First-principles data

bcc Mo(100) with 3.8 Cl atoms per nm², deposited at random and annealed (mean of 2 samples, 159 Å² surface cell) was studied in LAK + Boltzmann transport (remark: the same calculation in r2SCAN missed its lab check; the bare face reconstructs in this cell), where its degree of diffuse electron scattering, 1 - p (0 when purely specular) equals 0.747 and its Δρ·d per surface, thick-film limit equals 10.05 μΩ cm nm.
Within PBEsol + Boltzmann transport, NiSi (010) face, MnP-type, carrying 4.4 deposited oxygen atoms per square nanometre, put down at random and annealed (configurational average (2 samples), supercell area A = 114 Å²) (remark: the same calculation in r2SCAN missed its lab check on pure metals) is found to have a degree of diffuse electron scattering, 1 - p (0 when purely specular) of 0.870, a thickness-normalized surface resistivity contribution, Δρ·t per surface, thick film, current-direction average of 18.91 μΩ cm nm, a resistivity increase due to surface scattering times film thickness, per surface, for thick films carrying current along [100] of 14.74 μΩ cm nm and a resistivity increase due to surface scattering times film thickness, per surface, for thick films carrying current along [001] of 23.08 μΩ cm nm.
face-centred cubic rhodium (100) surface carrying one hydrogen adatom per surface cell (lateral cell area of 116 Å²) was studied in LAK + Boltzmann transport (remark: the same calculation in r2SCAN missed its lab check), where its degree of diffuse electron scattering, 1 - p (0 when purely specular) equals 0.478, its Δρ·d per surface, thick-film limit equals 3.15 μΩ cm nm, its diffuse scattering cross-section per defect, σ_diff equals 4.4 Å² and its Δ(ρt) relative to the clean surface, per defect per nm² equals 0.29 μΩ cm nm.
Within r²SCAN + Boltzmann transport, bcc Mo(100) under a thin melt-quenched Ru layer (layer areal density 30 atoms/nm², average of 2 samples, 159 Å² in-plane cell) (remark: this method missed its lab check; a learned potential made the layer; the bare face reconstructs in this cell; so thin a layer can crystallize, which makes the result depend on the cell) is found to have a degree of diffuse electron scattering, 1 - p (0 when purely specular) of 0.863 and a Δρ·d per surface, thick-film limit of 11.04 μΩ cm nm.
bcc W(110) surface with one Al adatom per surface cell (lateral cell area of 114 Å²) was studied in LAK + Boltzmann transport (remark: the same calculation in r2SCAN missed its lab check), where its degree of diffuse electron scattering, 1 - p (0 when purely specular) equals 0.306, its thickness-normalized surface resistivity contribution, Δρ·t per surface, thick film, current-direction average equals 5.00 μΩ cm nm, its resistivity increase due to surface scattering times film thickness, per surface, for thick films carrying current along [001] equals 6.68 μΩ cm nm, its resistivity increase due to surface scattering times film thickness, per surface, for thick films carrying current along [1-10] equals 3.31 μΩ cm nm, its diffuse scattering cross-section per defect, σ_diff equals 31.6 Å² and its Δ(ρt) relative to the clean surface, per defect per nm² equals 5.16 μΩ cm nm.
Within r²SCAN + Boltzmann transport, fcc Ir(111) roughened by 0.75 monolayer of its own atoms on random lattice sites (mean of 2 samples, 102 Å² surface cell) (remark: this method missed its lab check) is found to have a degree of diffuse electron scattering, 1 - p (0 when purely specular) of 0.838 and a Δρ·d per surface, thick-film limit of 4.91 μΩ cm nm.
thin melt-and-quench Al2O3 overlayer on the (010) surface of MnP-type PdSi (layer areal density 51 atoms/nm², average of 2 samples, 137 Å² in-plane cell) was studied in PBEsol + Boltzmann transport (remark: the same calculation in r2SCAN missed its lab check on pure metals; a learned potential made the layer), where its degree of diffuse electron scattering, 1 - p (0 when purely specular) equals 0.855, its thickness-normalized surface resistivity contribution, Δρ·t per surface, thick film, current-direction average equals 19.99 μΩ cm nm, its resistivity increase due to surface scattering times film thickness, per surface, for thick films carrying current along [100] equals 14.32 μΩ cm nm and its resistivity increase due to surface scattering times film thickness, per surface, for thick films carrying current along [001] equals 25.72 μΩ cm nm.
Within LAK + Boltzmann transport, hcp Ru(10-10) surface with a single Al adatom per surface supercell (termination with d₁₂ = 0.78 Å as cut, surface area per cell 92 Å²) (remark: the same calculation in r2SCAN missed its lab check) is found to have a degree of diffuse electron scattering, 1 - p (0 when purely specular) of 0.673, a thickness-normalized surface resistivity contribution, Δρ·t per surface, thick film, current-direction average of 4.55 μΩ cm nm, a resistivity increase due to surface scattering times film thickness, per surface, for thick films carrying current along [1-210] of 5.58 μΩ cm nm, a resistivity increase due to surface scattering times film thickness, per surface, for thick films carrying current along [0001] of 3.51 μΩ cm nm, a diffuse scattering cross-section per defect, σ_diff of 19.9 Å² and a Δ(ρt) relative to the clean surface, per defect per nm² of 1.35 μΩ cm nm.